With PET-OMat-S (machine-learned potential), we obtain for NiCo₅ in P2/m a volume of 10.8 Å³ per atom.
With DFT-HSE06, we obtain for GeSi3 in C2/m a mean distance from Ge to its 4 nearest neighbours of 2.405 Å.